{"compound": "Zr2WSi6", "space_group": "No. 21", "method": "HSE", "bulk modulus [GPa]": 169}
{"compound": "BaYTe2F", "space_group": "P4/mmm", "method": "GGA-PBEsol", "bulk modulus [GPa]": 50}
{"compound": "SrCoO6Cl", "space_group": "No. 149", "method": "LDA+U", "bulk modulus [GPa]": 137}
{"compound": "Y4Ir2AgAuC2", "space_group": "No. 139", "method": "GGA-PBEsol", "bulk modulus [GPa]": 129}
{"compound": "Sr2Fe2OS2H2", "space_group": "I4/mmm", "method": "GGA-PBEsol", "bulk modulus [GPa]": 47}
{"compound": "Sr2Mg2Zn2Si3Ge", "space_group": "No. 5", "method": "PET-MAD-S 1.6 (machine-learned potential)", "bulk modulus [GPa]": 57}
{"compound": "Al6NP4As", "space_group": "P3m1", "method": "GFN1-xTB (tight binding)", "bulk modulus [GPa]": 71}
{"compound": "TiCo2Pt", "space_group": "No. 123", "method": "GGA-PBEsol", "bulk modulus [GPa]": 161}
{"compound": "Ag3SbS2Te2", "space_group": "No. 5", "method": "PET-OMAD-S (machine-learned potential)", "bulk modulus [GPa]": 46}
{"compound": "Al4ZnGa", "space_group": "No. 123", "method": "GGA-PBEsol", "bulk modulus [GPa]": 78}
{"compound": "Lu3C", "space_group": "Immm", "method": "GGA-PBEsol", "bulk modulus [GPa]": 68}
{"compound": "Ni2SnSb", "space_group": "No. 187", "method": "HSE", "bulk modulus [GPa]": 129}